Calculated properties

Crystal; Symmetry; Method; Net moment [μB/atom]
CaMnSi; No. 129; revPBE; 0.72